At the harmonic transition-state theory on rev-vdW-DF2 level, the surface step Ti(CH3)Cl3* + H* → Ti(CH3)Cl2* + HCl* on the Si/Ti-terminated (131) surface of C54 TiSi2, indexed with a < b < c (remark: this method missed its lab check on barriers; the path's real top is probably higher; probably too high; only an estimate, as no saddle converged; a reactant or product has no intact minimum) shows a 200 °C forward rate constant per site at unit coverages, log10(k/s⁻¹) of -8.6, a 300 °C forward rate constant per site at unit coverages, log10(k/s⁻¹) of -4.5 and a 400 °C forward rate constant per site at unit coverages, log10(k/s⁻¹) of -1.6.

At the ωB97M-V/SMD//B3LYP-D4 with no outer waters level, the ligand exchange reaction [Pd(C3H4N2)(H2O)3]²⁺ + C3H4N2 → [Pd(C3H4N2)2(H2O)2]²⁺ + H2O in water (ligand, in any protonation state: pyrazole) (remark: this method missed its lab check; the method's mean absolute error on like measurements is 9.3 log units) shows a log K for binding at 25 °C of 8.9 and a ΔG° of reaction at 25 °C of -51.1 kJ/mol.

According to r2SCAN+rVV10 on rev-vdW-DF2 geometries, an ordered monolayer of the sulfonic acid C10H5F17O3S (R-SO3H → RSO3* + ½ H2, R = 1H,1H,2H,2H-perfluorodecyl) on (0001) face of bare ruthenium (3.17 × 10¹⁴ molecules/cm², 2 per cell) (remark: not checked against measurements) has an energy change per molecule on reaction of the gas with the uncoated surface (negative if energy is released) of -2.96 eV and a bare-substrate work function of 5.18 eV.

At the G0W0@ωB97X-D3(BJ)//ωB97X-D3(BJ) level, gaseous c-Si5H10 (name: cyclopentasilane) shows a binding energy of occupied level 1 counted down from the HOMO, degenerate levels counted once of 9.6 eV, a binding energy of occupied level 2 counted down from the HOMO, degenerate levels counted once of 9.8 eV, a binding energy of occupied level 3 counted down from the HOMO, degenerate levels counted once of 10.6 eV, a binding energy of occupied level 4 counted down from the HOMO, degenerate levels counted once of 11.9 eV, a binding energy of occupied level 5 counted down from the HOMO, degenerate levels counted once of 12.6 eV and a binding energy of occupied level 6 counted down from the HOMO, degenerate levels counted once of 12.9 eV.

At the r2SCAN+rVV10 level, ferroelectric orthorhombic (Pca2_1) Hf0.5Zr0.5O2(111) sandwiched between short-circuited Pt(111) electrodes (6 cation planes thick, ordered alloy, fcc Pt strained to fit the film, abrupt single-domain model, polarization counted from cubic fluorite, with 1/2 O added and 1/2 H added for each outermost cation at its top interface) (remark: not checked against measurements; an electrode reconstructed) shows a shift in the average of the top and bottom electron barriers on switching the polarization from down to up of -0.01 eV, an energy difference between the two polarisation directions (upward minus downward) of -0.25 J/m² and a V_top for equally stable P↑ and P↓ states (first order) of 0.41 V.

According to r2SCAN+rVV10//rev-vdW-DF2, the step Mo(CO)6* + O* → Mo(CO)5* + CO2* on Mo(321) with a preadsorbed O coverage of 10.8 nm⁻² (slab cell with a surface area of 1.67 nm²) (remark: the same calculation in rev-vdW-DF2 missed its lab check on clean surfaces' barriers; the barrier may be too high, as the path starts above the reactants' lowest state; it binds differently on the clean surface; the clean surface's cell may differ in width) has a transition-state energy relative to that on the clean surface, both referenced to the gas phase of 7.08 eV.

At the ωB97M-V/SMD//B3LYP-D4 level, the aqueous cleavage of the Si-N bond of Si(OSiH3)2(NH2)-NHSiH3 (a cluster model of silicon oxynitride) by HO2⁻ (keeping its O-O bond) (3 further explicit waters, etchant at 1 mol/L, associative path) (remark: this method missed its lab check; probably overstates the barrier, as another protonated group would leave first; ωB97M-V's Si-N barriers are far below those from measured etch rates) shows a largest free energy barrier at 25 °C measured from the reactants or any preceding on- or off-pathway minimum of 39.4 kJ/mol, a log10 of the reaction rate per bond in 1/s from the Eyring equation at 25 °C with 1 M etchant of 5.9 and a dilute-limit log k at 25 °C (k = second-order Eyring rate constant per bond in M⁻¹ s⁻¹) of 6.2.

At the DD-PBE0 on HSE06 geometries level, Li_Al-Ge_Al in w-AlN (charge +1, spin 1, about C1 symmetry, nucleus: N with 3 Al at 1.89 to 1.90 Å and 1 Li at 2.30 Å, 3.45 Å from the atom with the most spin) (remark: the ground state is unsure) shows an a_iso(¹⁴N) of 9.99 MHz, a dipolar hyperfine coupling T of ¹⁴N (A∥ = A_iso + 2T) of 17.0 MHz, an e²Qq/h (¹⁴N) of 5.41 MHz and a net spin within the atom's Voronoi cell of 0.732 electrons.

At the HSE06-D3(BJ)//r2SCAN+rVV10 level, the etch step (*CH2)2(*O)SiF + H(g) → (*CH2)2SiF• + *OH (H• breaking the Si-O back bond, from the O side; CH2 in place of two of the site's O neighbours) on α-cristobalite SiO2(101) slab terminated by 4.9 single Si–OH groups per nm² of surface (A_cell = 1.63 nm²) (remark: this method missed its lab check on barriers; a lower path may exist; semilocal DFT tends to lower or remove radicals' barriers) shows an energy barrier from the adsorbed reactants to the transition state of 1.84 eV, a transition-state energy relative to the separated reactants of 1.79 eV and a backward activation energy E_a,b of 0.64 eV.

According to HSE06 on r2SCAN geometries, a Zn atom (with a share of the trapped electrons; neighbours O at 1.96, 1.96 and 1.97 Å; H at 1.61 Å; nearest metal Zn at 2.83 Å; 1.61 Å from the defect) at an O vacancy holding one H (charge -1; as H on metal; the missing O was bonded to 2 In and 2 Zn; nearest metals Zn at 1.5 Å, In at 1.7 Å, Zn at 2.1 Å, In at 2.5 Å and In at 3.5 Å) in In-Ga-Zn oxide (amorphous, 2:1:3 metal atomic ratio) (remark: such values missed their lab check; a learned potential made the glass; it may ionize in a larger cell; metals trap two of the electrons, and in HSE06 such forms are almost never as stable as charge +1) has a C_Q (e²qQ/h) of ⁶⁷Zn of 22.0 MHz and an asymmetry parameter of the nuclear quadrupole interaction of 0.70.

According to HSE06 on r2SCAN+rVV10 geometries, monoclinic P21/c Hf0.5Zr0.5O2 with 6.25% cation-site Ba doping and 3.12% of O sites vacant for charge compensation (Hf15Zr15Ba2O62 SQS supercell, one configuration, matched to the polar phase's (001) plane at 0% biaxial strain, own lowest-energy orientation) (remark: not checked against measurements) has an E_HOMO − E_HOMO(polar Pca2_1 film), anion-aligned of -0.05 eV and a conduction-band-minimum shift from the polar Pca21 film's value, anion-aligned of 0.08 eV.

According to r2SCAN, an O atom (bonded to 1 In and 3 Zn; 3.49 Å from the defect) at an O vacancy (charge +2; the missing O was bonded to 4 Zn; nearest metals Zn at 2.1 Å, Zn at 2.6 Å, Zn at 2.8 Å, Zn at 2.9 Å and Ga at 3.5 Å) in In-Ga-Zn oxide (amorphous, 1:3:6 metal atomic ratio) (remark: such values missed their lab check; a learned potential made the glass) has an electric quadrupole coupling constant C_Q of the O-17 nucleus of -1.99 MHz and an asymmetry parameter of the nuclear quadrupole interaction of 0.75.